Computed values

[evGW0@r2SCAN] KHBr2 (space group I4/mcm), +4.5% shear strain between [001] and [100]: computed minimum vertical band gap = 7.288 eV